Computed values

With WC, we obtain for cubic Mg3PbSe4 (Pm-3m) (remark: doubtful: it includes the strain energy of another functional's geometry) an enthalpy of mixing ΔH_mix from the Fm-3m end members PbSe and MgSe of 107.2 meV/atom.